When CdHfN$_2$ [No. 156] is calculated with r2SCAN, the lowest optical phonon at the zone centre (negative if imaginary) is 63.69 cm⁻¹.

We ran MACE-MPA-0 (machine-learned potential) on Pb$_2$Mn$_2$S$_3$Te [No. 6] (remark: not the ground state) and found that its lowest optical phonon at the zone centre (negative if imaginary) is 26.18 cm⁻¹.

When LiCaN [No. 131] is calculated with PET-MAD-S 1.6 (machine-learned potential), the lowest optical phonon at the zone centre (negative if imaginary) is 177.6 cm⁻¹.

When CsRbH2Cl4 [I422] is calculated with r2SCAN, the lowest optical phonon at the zone centre (negative if imaginary) is 36.13 cm⁻¹, the mean electronic relative permittivity is 2.398, the long-wavelength refractive index (mean over directions) is 1.548 and the birefringence (extraordinary less ordinary index) is -0.097.

When LiO [No. 136] (under 12 GPa) is calculated with r2SCAN, the lowest optical phonon at the zone centre (negative if imaginary) is -98.10 cm⁻¹, the mean electronic relative permittivity is 2.666, the long-wavelength refractive index (mean over directions) is 1.633 and the birefringence (extraordinary less ordinary index) is -0.168.

When L12 ZrRh$_3$ (+3.6% biaxial (111) strain at constant perpendicular cell length) is calculated with r2SCAN, the lowest optical phonon at the zone centre (negative if imaginary) is 118.7 cm⁻¹.

When LuInB$_2$O$_6$ [No. 148] is calculated with PBEsol, the lowest optical phonon at the zone centre (negative if imaginary) is 120.5 cm⁻¹, the mean electronic relative permittivity is 3.609, the mean lattice thermal conductivity at 300 K is 9.376 W/(m K), the lattice thermal conductivity across the c axis at 300 K is 9.697 W/(m K), the lattice thermal conductivity along the c axis at 300 K is 8.733 W/(m K) and the mean lattice thermal conductivity at 300 K with a single isotope of each element is 9.459 W/(m K).

We ran PBEsol on ScZrW4 [F-43m] and found that its lowest optical phonon at the zone centre (negative if imaginary) is 130.5 cm⁻¹, its electron-phonon coupling constant λ is 0.250 and its electrons' mean free path at 300 K is 9.171 nm.